First-principles data

At the r2SCAN level, S substituting for Co at the Σ5 (310)[001] symmetric tilt grain boundary in fluorite CoSi2 (solute coverage of 1.12 nm⁻²) (remark: not checked against measurements; a lower structure may exist; a lower, rearranged form isn't counted) shows a most-stable-site segregation energy, bulk CoSi2 same-site reference, negative when bound of -0.48 eV.